Q: What does HSE06-D3(BJ)//r²SCAN+rVV10 with a ωB97M-V cluster correction give for the etch step (*O)3Si(OCH3) + HF(g) → (*O)3SiF + CH3OH(g) (HF replacing OCH3) on α-cristobalite SiO2(101) with 4.9 single silanols per nm² (1.63 nm² cell) (remark: not checked against measurements)?
A: The adsorption energy E_ads before reaction (negative = exothermic) is -0.68 eV, the energy of reaction for infinitely separated reactants and products is -0.25 eV, the adsorbed product complex energy with respect to the isolated reactants is -0.86 eV and the E_des of the gaseous product is 0.61 eV.

Task: estimate the HSE06-D3(BJ)//r²SCAN+rVV10 with a ωB97M-V cluster correction result for the reaction Si2H6(g) → SiH3* + SiH3* (dissociative adsorption) at the two atoms of one dimer (bare Si and bare Si) on otherwise bromine-terminated Si(001) 2x1 surface (2.36 nm² cell) (remark: not checked against measurements).
Answer: E_ads before reaction (negative = bound) -0.73 eV and energy of the product relative to the separated reactants -2.67 eV

Q: What does RPBE//r²SCAN+rVV10 give for the reaction Ge2H6(g) + H* → GeH3* + GeH4(g) (exchange with a surface group; the molecule's Ge atom gives one of its own H atoms to the leaving group, and takes the surface's) at a surface Ge atom next to Si on H-covered Si(001)-2×1 (2.36 nm² cell) (remark: not checked against measurements)?
A: The E_ads before reaction (negative = bound) is 0.38 eV, the E_rxn (separated products vs. separated reactants) is -0.10 eV, the product-complex energy relative to the separated reactants (products adsorbed, not yet desorbed) is 0.09 eV and the energy required to desorb the gaseous product is -0.19 eV.